First-principles data

hexagonal perovskite Ba$_5$Nb$_4$O$_{15}$, niobium-site calcium (Ca$_\text{Nb}$) (3-fold site), 1 out of 4 / PBEsol+SOC / net spin magnetisation per cell: 3.002 Bohr magnetons / largest local spin magnetic moment μ$_{spin}$: 0.799 Bohr magnetons / maximum absolute site-resolved orbital moment m$_{orb}$: 0.002 Bohr magnetons
KLuW$_2$O$_8$ [C2/c], neutral oxygen vacancy (V$_\text{O}$) (site 2 of 4), 24 atoms per supercell / r2SCAN+D3(BJ)-ATM / net spin magnetisation per cell: 2 Bohr magnetons / largest local spin magnetic moment μ$_{spin}$: 0.642 Bohr magnetons
CaWO$_4$ [I4$_1$/amd], tungsten-site niobium (Nb$_\text{W}$), 1 out of 6 / r2SCAN / net spin magnetisation per cell: 1 Bohr magnetons / largest local spin magnetic moment μ$_{spin}$: 0.220 Bohr magnetons
AgCN$_4$H$_4$ [P$\bar{1}$], neutral hydrogen vacancy (V$_\text{H}$) (site 3 of 4), 40 atoms per supercell / rVV10 / net spin magnetisation per cell: 1 Bohr magnetons